r2SCAN+rVV10 gives the K₂BiInS₄ (010) surface in P2/c a γ_surf of 0.5 J/m^2.
r²SCAN gives the Nb₅As₆ (0001) surface in P6₃/mmc a γ_surf of 0.4 J/m^2.
r2SCAN+rVV10 predicts that the LiCu₂SbS₄ (001) surface in I-42m has a γ_surf of 0.6 J/m^2.
r2SCAN+rVV10 predicts that the TiGeTe₄ (010) surface in Cmc2₁ has a γ_surf of 0.2 J/m^2.
r2SCAN+rVV10 predicts that the AcCuBi₂ (116) surface in I4/mmm (remark: perhaps lowered by a distortion) has a γ_surf of 0.9 J/m^2.
r²SCAN gives the Nd₅CSe₄ (010) surface in C2/m a γ_surf of 0.8 J/m^2.
r²SCAN predicts that the IrB₂H (100) surface in P2/c has a γ_surf of 0.0 J/m^2.
r2SCAN+rVV10 predicts that the RbSiF₅ (010) surface in P2₁/c has a γ_surf of 0.3 J/m^2.
r²SCAN predicts that the Ca₄Ti₃O₁₀ (41-1) surface in P2₁/c has a γ_surf of 1.2 J/m^2.
r²SCAN predicts that the (100) surface of SiAs2O5 in Cmc21 has a γ_surf of 0.0 J/m^2.
r²SCAN gives the (110) surface of Nb12Si11B in Amm2 a γ_surf of 1.7 J/m^2.
r²SCAN predicts that the BaSrHf₂O₆ (100) surface in P4/mmm has a γ_surf of 1.2 J/m^2.